{"compound": "nickel monosilicide (NiSi)", "space_group": "Pnma", "system": "point defect Br_i, most stable site, Br takes a site of Si and pushes that atom out, Br next to 6 Ni and 3 Si, one Si atom moved from its own site to a site of Ni, host Ni displaced off the lattice sites, Br taken from HBr with release of H2", "method": "r²SCAN", "remark": "not checked against measurements; the small cell strains the interstitial, raising its energy", "solution energy E_sol excluding zero-point energy [eV]": 6.03, "solution energy E_sol including zero-point energy [eV]": 6.03}
{"compound": "amorphous SrTiO3 with one added Ni atom", "system": "charge +3, Fermi level at mid-gap, mean over cells' lowest sites", "method": "HSE06 on r²SCAN geometries", "remark": "not checked against measurements; a learned potential made the glass", "solution energy (atomic Ni reference) [eV]": -2.58}
{"compound": "trinickel silicide (Ni3Si)", "space_group": "Pm-3m", "system": "point defect Sc_Ni", "method": "PBEsol on r²SCAN geometries", "remark": "not checked against measurements", "solution energy of Sc relative to bulk Sc and bulk Ni [eV]": 0.49}
{"compound": "low-density a-SiO2 with one extra Ni atom", "system": "charge -1, Fermi level at mid-gap, mean over cells' lowest sites", "method": "r²SCAN", "remark": "not checked against measurements; the glass is a bond-switching model", "incorporation energy with respect to bulk Ni [eV]": 4.86, "solution energy (atomic Ni reference) [eV]": 0.27}
{"compound": "iridium monosilicide (IrSi)", "space_group": "Pnma", "system": "I trapped at a vacancy of Ir, I next to 6 Si and 4 Ir, including the vacancy's formation, I taken from HI with release of H2, removed Ir referred to the pure element", "method": "r²SCAN+rVV10 on rescaled r²SCAN geometries", "remark": "not checked against measurements", "solution energy E_sol excluding zero-point energy [eV]": 5.54, "zero-point-corrected dissolution energy (zero-point term from r²SCAN) [eV]": 5.55}
{"compound": "an extra Rh atom in densified amorphous SiO2", "system": "charge +3, Fermi level at mid-gap, mean over cells' lowest sites", "method": "HSE06 on r²SCAN geometries", "remark": "not checked against measurements; the glass is a bond-switching model", "solution energy (atomic Rh reference) [eV]": 4.06}
{"compound": "niobium diboride (NbB2)", "space_group": "P6/mmm", "system": "point defect Au_Nb", "method": "optB86b-vdW on r²SCAN geometries", "remark": "not checked against measurements", "solution energy of Au relative to bulk Au and bulk Nb [eV]": 5.32}
{"compound": "Al1 Sc1", "space_group": "Pm-3m", "system": "point defect Ca_Sc", "method": "RPBE on r²SCAN geometries", "remark": "not checked against measurements", "solution energy of Ca relative to bulk Ca and bulk Sc [eV]": 0.85}
{"compound": "diniobium nitride (Nb2N)", "space_group": "P-31m", "system": "point defect Ir_N, the lowest of the inequivalent sites", "method": "RPBE on r²SCAN geometries", "remark": "not checked against measurements", "defect formation energy of dissolved Ir, chemical potentials set by bulk Ir and N2 [eV]": 5.89}
{"compound": "non-crystalline Ta3N5", "system": "one triplet O2 molecule, at one cell's lowest site, centred 2.54 Å from the nearest atom of the undisturbed glass, closest contact O to Ta 2.36 Å", "method": "PBE0-D3(BJ) on r²SCAN+rVV10 geometries", "remark": "not checked against measurements; a learned potential made the glass; bonds of the glass change; the search can miss sites where the gas takes an electron or reacts; for the intact gas, which may also react with the glass; the gas is partly an ion, which semilocal DFT favours; some of the gas's spin passes to the glass", "dissolution energy (referenced to the free gas, negative if favorable) [eV]": 1.01}
{"compound": "Mo3Al", "space_group": "Pm-3n", "system": "C trapped at a vacancy of Mo, C next to 4 Mo and 2 Al, including the vacancy's formation, C taken from diamond, removed Mo referred to the pure element", "method": "r²SCAN", "remark": "not checked against measurements", "solution energy E_sol excluding zero-point energy [eV]": 4.17}
{"compound": "zirconium nitride (ZrN)", "space_group": "Fm-3m", "system": "point defect Bi_Zr, rich limits set by the pure elements or spontaneous vacancies, ignoring other compounds", "method": "PBEsol on r²SCAN geometries", "remark": "not checked against measurements", "solution energy of Bi under Zr-rich conditions, relative to bulk Bi [eV]": 6.92, "solution energy of Bi under N-rich conditions, relative to bulk Bi [eV]": 3.95}
{"compound": "trimolybdenum silicide (Mo3Si)", "space_group": "Pm-3n", "system": "point defect Sb_Mo, rich limits set by the pure elements or spontaneous vacancies, ignoring other compounds", "method": "optB86b-vdW on r²SCAN geometries", "remark": "not checked against measurements", "solution energy of Sb under Mo-rich conditions, relative to bulk Sb [eV]": 3.51, "solution energy of Sb under Si-rich conditions, relative to bulk Sb [eV]": 3.11}
{"compound": "tantalum nitride (TaN)", "space_group": "P-6m2", "system": "point defect Os_N, rich limits set by the pure elements or spontaneous vacancies, ignoring other compounds", "method": "RPBE on r²SCAN geometries", "remark": "not checked against measurements; may not be converged with the cell's size", "solution energy of Os under Ta-rich conditions, relative to bulk Os [eV]": 8.98, "solution energy of Os under N-rich conditions, relative to bulk Os [eV]": 10.87}
{"compound": "HfC", "space_group": "Fm-3m", "system": "Ag on Hf's site", "method": "r²SCAN", "remark": "not checked against measurements", "solution energy of Ag relative to bulk Ag and bulk Hf [eV]": 7.78}
{"compound": "amorphous W39Si23N38 with one added Rh atom", "system": "relaxed from the largest voids, mean over sites", "method": "r²SCAN", "remark": "not checked against measurements; a learned potential made the glass; an estimate, as the glass settled further at some sites; the glass settled further at some sites", "incorporation energy with respect to bulk Rh [eV]": -0.12}
{"compound": "dinickel silicide (Ni2Si)", "space_group": "Pnma", "system": "point defect Cl_i, most stable site, Cl next to 4 Ni and 2 Si, Cl taken from HCl with release of H2", "method": "r²SCAN", "remark": "not checked against measurements; the small cell strains the interstitial, raising its energy", "solution energy E_sol excluding zero-point energy [eV]": 6.99, "solution energy E_sol including zero-point energy [eV]": 6.99}
{"compound": "vanadium aluminum carbide (V2AlC)", "space_group": "P6_3/mmc", "system": "point defect Ge_V", "method": "PBEsol on r²SCAN geometries", "remark": "not checked against measurements", "solution energy of Ge relative to bulk Ge and bulk V [eV]": 3.82}
{"compound": "tungsten mononitride (WN)", "space_group": "Pm-3m", "system": "point defect Ta_i", "method": "optB86b-vdW on r²SCAN geometries", "remark": "not checked against measurements", "heat of solution of Ta from bulk tantalum [eV]": -0.81}
{"compound": "Al1 N1 Ti2", "space_group": "P6_3/mmc", "system": "point defect Mn_i", "method": "PBEsol on r²SCAN geometries", "remark": "not checked against measurements", "heat of solution of Mn from bulk manganese [eV]": 2.55}
{"compound": "ditantalum nitride (Ta2N)", "space_group": "P-31m", "system": "point defect Cd_Ta, rich limits set by the pure elements or spontaneous vacancies, ignoring other compounds", "method": "RPBE on r²SCAN geometries", "remark": "not checked against measurements", "solution energy of Cd under Ta-rich conditions, relative to bulk Cd [eV]": 3.26, "solution energy of Cd under N-rich conditions, relative to bulk Cd [eV]": 2.08}
{"compound": "ditungsten carbide (W2C)", "space_group": "P-31m", "system": "point defect Li_W, rich limits set by the pure elements or spontaneous vacancies, ignoring other compounds", "method": "optB86b-vdW on r²SCAN geometries", "remark": "not checked against measurements", "solution energy of Li under W-rich conditions, relative to bulk Li [eV]": -0.04, "solution energy of Li under C-rich conditions, relative to bulk Li [eV]": -0.12}
{"compound": "N6 Ta5", "space_group": "P6_3/mcm", "system": "point defect Li_i", "method": "PBEsol on r²SCAN geometries", "remark": "not checked against measurements", "heat of solution of Li from bulk lithium [eV]": -1.10}
{"compound": "an extra Au atom in amorphous SiO2", "system": "charge +1, Fermi level at mid-gap, mean over cells' lowest sites", "method": "DD-PBE0 on r²SCAN geometries", "remark": "not checked against measurements; a learned potential made the glass", "solution energy (atomic Au reference) [eV]": -0.57}
{"compound": "interstitial Ni in a-C:H (36 at.% H)", "system": "charge +1, Fermi level at mid-gap, mean over cells' lowest sites", "method": "HSE06 on r²SCAN geometries", "remark": "not checked against measurements; the glass is a bond-switching model", "solution energy (atomic Ni reference) [eV]": -1.56}
{"compound": "an extra Y atom in amorphous TiO2", "system": "charge +3, Fermi level at mid-gap, mean over cells' lowest sites", "method": "r²SCAN", "remark": "not checked against measurements; a learned potential made the glass; the glass settled further in some cells", "incorporation energy with respect to bulk Y [eV]": -9.49, "solution energy (atomic Y reference) [eV]": -13.60}
{"compound": "an extra Ni atom in amorphous GeS2", "system": "charge +2, Fermi level at mid-gap, mean over cells' lowest sites", "method": "r²SCAN+rVV10 on r²SCAN geometries", "remark": "not checked against measurements; a learned potential made the glass; the guest binds to a flaw of the glass in some cells", "incorporation energy with respect to bulk Ni [eV]": 1.37, "solution energy (atomic Ni reference) [eV]": -3.48}
{"compound": "Ru1 Ti1", "space_group": "Pm-3m", "system": "point defect Na_Ti, rich limits set by the pure elements or spontaneous vacancies, ignoring other compounds", "method": "r²SCAN", "remark": "not checked against measurements; may not be converged with the cell's size", "solution energy of Na under Ru-rich conditions, relative to bulk Na [eV]": 1.86, "solution energy of Na under Ti-rich conditions, relative to bulk Na [eV]": 3.56}
{"compound": "iridium oxide (IrO2)", "space_group": "P4_2/mnm", "system": "N trapped at a vacancy of O, N next to 3 Ir and 1 O, including the vacancy's formation, N taken from N2 gas, removed O referred to the pure element", "method": "r²SCAN+rVV10 on rescaled r²SCAN geometries", "remark": "not checked against measurements", "solution energy E_sol excluding zero-point energy [eV]": 1.93, "zero-point-corrected dissolution energy (zero-point term from r²SCAN) [eV]": 1.98}
{"compound": "amorphous MoN with one added In atom", "system": "relaxed from the largest voids, mean over sites", "method": "RPBE on r²SCAN geometries", "remark": "not checked against measurements; a learned potential made the glass", "incorporation energy with respect to bulk In [eV]": 1.68}
{"compound": "cobalt disilicide (CoSi2)", "space_group": "Fm-3m", "system": "vanadium atom occupying a Si lattice site", "method": "r²SCAN", "remark": "not checked against measurements", "solution energy of V relative to bulk V and bulk Si [eV]": 0.07}
{"compound": "amorphous Si2N2O with one added Zn atom", "system": "charge +2, Fermi level at mid-gap, mean over cells' lowest sites", "method": "r²SCAN+rVV10 on r²SCAN geometries", "remark": "not checked against measurements; a learned potential made the glass; the guest binds to a flaw of the glass in some cells", "incorporation energy with respect to bulk Zn [eV]": 2.21, "solution energy (atomic Zn reference) [eV]": 0.52}